First-principles data

crystal; symmetry; case; method; shortest N–Ge bond length, q = 0 [angstrom]; N dopant offset from the lattice site at q = 0 [angstrom]; shortest N–Ge bond length, q = -1 [angstrom]; N dopant offset from the lattice site at q = -1 [angstrom]
triclinic Ge4Se3S; No. 2; N_Se, ordered-alloy cell, site 2i, Ge coordination number 3, mean interatomic distance to these Ge atoms 2.56 Å; HSE06; 1.87; 0.52; 1.91; 0.50